First-principles data

tetragonal intermetallic HfTiAgAu (P4mm, #99)
functional: r2SCAN
elastic tensor component C11: 174 GPa
elastic tensor component C12: 114 GPa
elastic tensor component C13: 107 GPa
elastic tensor component C33: 191 GPa
elastic tensor component C44: 79.4 GPa
elastic tensor component C66: 98.9 GPa

orthorhombic intermetallic Ca5Mg2Al (Pbam, #55)
functional: r2SCAN
real part of the dielectric constant at a wavelength of 633 nm: -8.4
dielectric loss factor ε″ at 633 nm wavelength: 8.0

monoclinic C18H16N2S4 (P21/c, #14)
functional: r2SCAN+rVV10
average electron effective mass: 6.00 mₑ

rhombohedral Sn3W(PO4)6 (R3, #146)
functional: r2SCAN
EFG Vzz (W): -1.96 ×10²¹ V/m²
W quadrupolar asymmetry parameter ηQ: 0.00

monoclinic ordered Sr1.25Ca0.75MnFeO6 (Cm, #8)
functional: r2SCAN+U
DOS at EF: 0.11 per eV per atom

SrMgAsF (P4/nmm)
functional: r2SCAN shifted to the HSE06 gap
long-wavelength limit of the optical refractive index n∞: 2.44
ε∞: 5.95
real part of the complex refractive index at 589 nm: 2.65
long-wavelength Δn: 0.109
birefringence at 589 nm: 0.166
direct absorption edge (α = 1 μm⁻¹): 2.93 eV

cubic LaPt4Si12 (lanthanum platinum silicide) (Im-3, #204)
functional: r2SCAN
wavelength at the reflectance minimum: 610 nm
reflectance R(λ_dip): 39 %

WMo3Te2Se6 (P-6m2)
functional: r2SCAN+rVV10
atomic volume: 21.8 A^3/atom

trigonal TiVAt6 (P-31m, #162)
functional: r2SCAN+rVV10 shifted to the HSE06 gap
computed absorption threshold measured from the band-gap energy: 0.12 eV
direct absorption edge (α = 10 μm⁻¹): 1.32 eV
absorption coefficient at 589 nm from direct transitions: 14 per μm
photovoltaic efficiency limit of a 0.5 μm film from direct optical transitions: 29.4 %

spinel CdIn2Se4 (Fd-3m, #227)
functional: r2SCAN+rVV10
average electron effective mass: 0.08 mₑ
lab value: CdIn2Se4 (phase not stated): electron mass = 0.15 m_e (approximate, thermoelectric power)

rhombohedral SrZrSb2 (strontium zirconium antimonide) (R3m, #160)
functional: r2SCAN+rVV10
perceptual lightness L*: 64
CIELAB red-green coordinate a*: 1
CIELAB b* (+ yellow, − blue): -7
CIELAB chroma C*: 7

hexagonal TmFeO3 (thulium iron oxide) (P63cm, #185)
functional: HSE06
remark: 4f levels left out
computed energy band gap: 3.04 eV

tetragonal Cs2OsCl5F (I4mm, #107)
functional: r2SCAN+rVV10
mean Os spin magnetic moment including the spin polarization it induces: 2 Bohr magnetons

triclinic Sc2Te2S2O13 (P-1, #2)
functional: r2SCAN
Pugh ratio (K/G): 1.21
longitudinal sound velocity: 4.64 km/s
transverse sound velocity: 2.91 km/s
average elastic wave velocity vm: 3.20 km/s
ΘD: 401 K
minimum lattice contribution to the thermal conductivity: 1.0 W m⁻¹ K⁻¹

trigonal LiYbGaF6 (lithium ytterbium gallium fluoride) (P-31c, #163)
functional: r2SCAN
interband imaginary permittivity ε″ at 0.5 eV: 0.96
interband imaginary permittivity ε″ at 0.75 eV: 0.38
interband imaginary permittivity ε″ at 1 eV: 0.23
interband imaginary permittivity ε″ at 1.25 eV: 0.19
interband imaginary permittivity ε″ at 1.5 eV: 0.23
interband imaginary permittivity ε″ at 2 eV: 0.05

triclinic Pb2Bi2NiTi3O12 (P1, #1)
functional: r2SCAN+U
mean Ni spin magnetic moment including the spin polarization it induces: 2 Bohr magnetons